Computed values

Crystal  Symmetry  Theory  Energy of mixing from LaPo and LaTe in the Fm-3m structure [meV/atom]
La2PoTe  P4/mmm  PET-MAD-S 1.6 (machine-learned potential)  18.08